DFT results

We ran DFT (r2SCAN) on the (100) surface of Mg2C3 (Pnnm) (10.5 Å film) and found that its ionisation energy is 4.83 eV.